First-principles data

Crystal & Space group & System & Functional & Remark & Result \\
\hline
CaGe$_{6}$N$_{8}$ & Imm2 & - & r²SCAN & - & calculated lowest direct bandgap 3.73 eV \\
GeO$_{9}$V$_{3}$ & P42$_{1}$2 & - & r²SCAN+U & - & site magnetic moment (max.) 0.67 μ_B; net magnetization 0.00 T; energy of the lowest non-ferromagnetic order relative to the ferromagnetic state -7 meV per magnetic atom \\
AsSc$_{2}$Se & P6$_{3}$/mmc & - & r²SCAN, from the Fermi surface & - & average plasma frequency ω$_{p}$ 3.59 eV \\
AsHfMn & Pnma & - & r²SCAN & - & formation energy per atom -0.76 eV atom⁻¹ \\
NiO$_{8}$V$_{3}$ & P1 & - & r²SCAN+U & - & mean free path at which the normalized cumulative κ$_{ph}$ reaches 0.5 at room temperature in r²SCAN+U BTE calculations 32.4 nm; r2SCAN+U BTE 4ph share of heat-carrying phonon scattering at room temperature 6.0 % \\
GaKSb$_{4}$ & Pnma & - & r²SCAN+rVV10 & - & bulk modulus B$_{0}$ 26 GPa \\
Sc$_{4}$SiTe$_{3}$ & P2/c & - & r²SCAN+rVV10 & - & mean atomic volume 24.1 Å³ per atom \\
MgO$_{3}$Zr & R$\bar{3}$ & - & r²SCANh & without LO-TO splitting & highest optical phonon frequency at Γ 671 1/cm \\
Al$_{3}$LaPt & I4mm & - & Eliashberg theory (on r²SCAN's linear response, with PBEsol's spin-orbit correction) & - & product λ⟨ω²⟩ of EPC constant and mean square phonon frequency in r2SCAN, with any SOC correction 201 meV²; logarithmic average phonon frequency ω$_{log}$ in r2SCAN, including any spin-orbit correction 15.5 meV \\
Cu2SiSe2S & Cmc21 & - & r²SCAN, at 300 K with vibrations & - & equilibrium volume at room temperature (r2SCAN + phonons) 19.73 Å³ per atom \\
ordered Ga$_{0.75}$Al$_{0.25}$N & Pm & temperature: 300, mass of: N, mass: 70.0 & Boltzmann equation in r²SCAN+rVV10, with N's mass set to 70 & - & average lattice thermal conductivity at room temperature (BTE, r2SCAN) with the atomic mass of one element changed 114.52 W/mK; lattice thermal conductivity along the most conductive direction at room temperature (BTE, r2SCAN, atomic mass of one element changed) 129.94 W/mK; lattice thermal conductivity along the least conductive direction at room temperature (BTE, r2SCAN, one element's atomic mass modified) 106.38 W/mK; lattice thermal conductivity anisotropy κ$_{max}$/κ$_{min}$ at room temperature with one element's mass changed (BTE, r2SCAN) 1.22; direction-averaged κ$_{L}$ at room temperature without isotope scattering (r2SCAN phonon BTE, modified atomic mass for one element) 117.89 W/mK; mean relative phonon linewidth at room temperature (BTE, r2SCAN, one element's mass changed) 0.21 % \\
Y3Cu2Ga9 & Immm & (031) surface & r²SCAN & - & surface energy 1.12 J/m^2 \\
tetragonal GeO$_{2}$ & - & - & TASK & - & calculated difference between the minimum direct gap and the fundamental gap with the TASK functional 0.00 eV \\
Ba$_{2}$NiO$_{6}$U & Fm$\bar{3}$m & - & r²SCAN+U, quasi-harmonic to first order & - & average linear thermal expansion coefficient at room temperature (r2SCAN+U) 11.1 ×10⁻⁶ K⁻¹; mean α$_{L}$ (r²SCAN+U, 300–1000 K) 12.09 ×10⁻⁶ K⁻¹; Grüneisen γ (r²SCAN+U, 300 K) 1.69; product of volumetric thermal expansion coefficient and isothermal bulk modulus at room temperature (r2SCAN+U) 4.05 MPa/K \\
CoMoSi & Pnma & - & GGA-PBEsol & - & bulk modulus B$_{0}$ 264 GPa \\
AgInSSe & Cc & - & r²SCAN+rVV10, at 300 K with vibrations & - & equilibrium volume at room temperature (r2SCAN + phonons) 25.88 Å³ per atom \\